compound & method & remark & result \\
\hline
aqueous equilibrium [MoOF2(OH)2]⁻ + HF ⇌ [MoOF3(OH)(H2O)]⁻ & ωB97M-V/SMD//B3LYP-D4 with 12 explicit outer waters & not checked against measurements, and ωB97M-V/SMD's mean absolute error on binding constants is 1.8 log units & decimal logarithm of the equilibrium constant K at 25 °C 5.0; ΔrG⦵(25 °C) -28.4 kJ/mol \\
aqueous equilibrium [TiO(OH)4]²⁻ + Cl⁻ + H⁺ ⇌ [TiO2Cl(OH)]²⁻ + 2 H2O & DLPNO-CCSD(T)/CBS//B3LYP-D4 plus ωB97M-V/SMD solvation with no outer waters and a literature proton hydration energy & not checked against measurements, and ωB97M-V/SMD's mean absolute error on binding constants is 8.1 log units & decimal logarithm of the equilibrium constant K at 25 °C 12.9 \\